HSE06 hybrid DFT run on AgAuAl2S4 (space group No. 17), same cell size and shape as AgAuGa2S4 finished: calculated band gap = 2.4 eV
r2SCAN50 run on K2CdGe (space group No. 63), pressure: 2 GPa finished: calculated smallest direct gap = 2.422 eV
r2SCAN meta-GGA run on double perovskite Pb2FeMoO6 finished: density of states within about 0.2 eV of the Fermi level = 0.191 states/eV per atom, spin polarisation near the Fermi level = -100 %, largest spin moment on one atom = 3.937 μB
SevenNet-l3i5 (machine-learned potential) run on CuAu-ordered InGaSb2 finished: formation energy = -0.1 eV per atom
HISS run on IrCo6Ni5 (space group No. 65), +4.5% strain along [001], no Poisson relaxation (remark: doubtful: the run may have ended in a false, metastable or unconverged electronic or spin state) finished: net magnetic moment = 1.4 μB per atom
rVV10 run on Hf2GaN (space group No. 194) finished: calculated band gap = 0.0 eV
MACE-MPA-0 (machine-learned potential) run on ZrMoSi2C4 (space group No. 156) (remark: doubtful: it relaxed to a cell whose proportions differ from the given one's by over 8%) finished: bulk modulus = 176 GPa
r2SCAN+D3(BJ) run on ruthenium diselenide (space group No. 205) finished: bulk modulus = 156 GPa
DFT (PBEsol) run on TiTaIrNi5 (space group No. 25), under biaxial strain of -1.5% in the (010) plane finished: energy relative to the unstrained cell = 7.013 meV/atom, mean in-plane stress, positive in tension = -6.356 GPa
r2SCAN meta-GGA run on TaW4MoAs6 (space group No. 156), +0.8% axial strain in the [0001] direction finished: density of states within about 0.4 eV of the Fermi level = 0.975 states/eV per atom, energy relative to the unstrained cell = 0.766 meV/atom, uniaxial stress, positive in tension = 1.590 GPa
MACE-MPA-0 (machine-learned potential) run on Pt2Co4Pd (space group No. 160) finished: shear modulus (Hill average) = 80.17 GPa, Young's modulus (Hill average) = 212.9 GPa, elastic constant C11 = 354.6 GPa, elastic constant C12 = 155.4 GPa, elastic constant C13 = 126.8 GPa, elastic constant C33 = 330.8 GPa
MACE-MPA-0 (machine-learned potential) run on Ag2CdSiSe3Te (space group No. 8) finished: volume = 28 Å³ per atom
OFR2 run on Pt4Cu3Al (space group No. 139) finished: volume = 13 Å³ per atom
PET-OMat-S (machine-learned potential) run on MgNiZn10 (space group No. 44) finished: lowest optical phonon at the zone centre (negative if imaginary) = 64.85 cm⁻¹
HSE06 hybrid DFT run on MgZn7O8 (space group No. 156) finished: calculated smallest direct gap = 2.787 eV
MVS run on PdAu2 (space group No. 65) finished: calculated band gap = 0.0 eV